amorphous SiO2 with a surface OH concentration of 4.1 per nm², reaction O-SiH(NMe2)2* + H2O → O-SiH(NMe2)(OH)* + HNMe2 (co-reactant's ligand exchange; following O-H* + SiH(NMe2)3 → O-SiH(NMe2)2* + HNMe2; the grafted Si is bonded to one O of the surface), surface cell area 1.45 nm² by transition-state theory on ωB97M-V//r2SCAN+rVV10 with a CCSD(T) cluster correction (remark: r2SCAN+rVV10 missed its lab check on barriers; a higher saddle may lie on the way; one patch of a glass that a learned potential made) -> lg(k/s⁻¹), adsorbed state → TS, at 300 °C 9.3, lg(k/s⁻¹), adsorbed state → TS, at 400 °C 9.9
mono-Cl-terminated Si(100)-(2×1) (one Cl bonded to each dimer atom), etch step (*Si)2GeCl2 → the surface without it + GeCl2(g) (GeCl2 leaving; once the site has reacted with 1 Cl2; Ge in place of the reacting Si atom), surface unit cell of 1.18 nm² by transition-state theory on HSE06-D3(BJ)//r2SCAN+rVV10 (remark: r2SCAN+rVV10 missed its lab check on barriers; includes the strain of a crowded layer) -> log10 of the rate constant of the barrier-crossing step at 25 °C, with k in s⁻¹ -5.3, log10 of the rate constant of the barrier-crossing step at 250 °C, with k in s⁻¹ 2.6, log10 of the rate constant of the barrier-crossing step at 600 °C, with k in s⁻¹ 6.8
otherwise clean Si(001)-2×1, with one Ge atom in the nearest like top site that isn't bonded to the site, reaction BH2* → BH* + H* (decomposition of an adsorbed fragment; the group's H moves to a surface Si atom that is three or more bonds from its site, and its B atom bonds to a surface Si atom that is two bonds from its site) at the two atoms of one dimer (Si-BH2 and Si-H), 2.36 nm² cell by transition-state theory on RPBE//r2SCAN+rVV10 (remark: r2SCAN+rVV10 missed its lab check on barriers; a bare dimer is flat rather than buckled in some state; a spin crossing wasn't calculated; a structure isn't fully relaxed; the surface rearranged as it relaxed) -> log10 of k in 1/s for the activated step at a temperature of 400 °C 0.1, log10 of k in 1/s for the activated step at a temperature of 600 °C 3.2, log10 of k in 1/s for the activated step at a temperature of 800 °C 5.1, log10 of k in 1/s for the activated step at a temperature of 1000 °C 6.5